vanadium(III) oxyfluoride (R-3m, rhombohedral) was studied in MACE-MPA-0 (machine-learned potential), where its V/N equals 10.2 A^3/atom.